## cubic perovskite MgRbF3 (Pm-3m)
DFT (PBEsol) results
calculated lowest direct bandgap: 7.306 eV